* CaNi2Cu10 (Fmmm): DFT-r2SCAN bandwidth of hyperbolic dispersion 0.00 eV, mean interband ε″ (800–2500 nm) 40